Computed values

AlNi2Zr2 [No. 127]
functional: r²SCAN
average QTAIM charge of Zr: 1.47 e
average QTAIM charge of Ni: -1.52 e
average QTAIM charge of Al: 0.10 e

Ni2Hf3Si4 [No. 12]
functional: r²SCAN
average QTAIM charge of Hf: 1.57 e
average QTAIM charge of Ni: -0.93 e
average QTAIM charge of Si: -0.72 e